First-principles data

We ran r2SCAN on orthorhombic La₁₁Rh₄Ga₉ (Cmmm, orthorhombic) and found that its per-atom electron population of the occupied Ga(4s) states is 1.2, its centroid of the occupied Ga 4s PDOS (E_F = 0) is -6.00 eV, its per-atom electron population of the occupied Ga(4p) states is 2.0 and its centroid of the occupied Ga 4p PDOS (E_F = 0) is -1.65 eV.

We ran r²SCAN+rVV10 on C3H16As2N2O8 (C2/c) and found that its per-atom electron population of the occupied C(2p) states is 3.0, its centre of gravity of the occupied C 2p states with respect to the top of the valence band is -4.01 eV, its per-atom electron population of the occupied H(1s) states is 0.5, its centre of gravity of the occupied H 1s states with respect to the top of the valence band is -5.33 eV, its per-atom electron population of the occupied As(4s) states is 0.6 and its centre of gravity of the occupied As 4s states with respect to the top of the valence band is -8.41 eV.

When tetragonal Na₄PbS₄ (P4̄2₁c, tetragonal) is calculated with r2SCAN, the per-atom electron population of the occupied Pb(6s) states is 1.4, the centre of gravity of the occupied Pb 6s states with respect to the top of the valence band is -8.24 eV, the per-atom electron population of the occupied Pb(6p) states is 1.9, the per-atom electron population of the occupied S(3p) states is 5.0 and the centre of gravity of the occupied S 3p states with respect to the top of the valence band is -1.23 eV.

When monoclinic RbNiPdF₆ (C2, monoclinic) is calculated with r²SCAN+U, the per-atom electron population of the occupied F(2p) states is 5.6 and the centre of gravity of the occupied F 2p states with respect to the top of the valence band is -3.89 eV.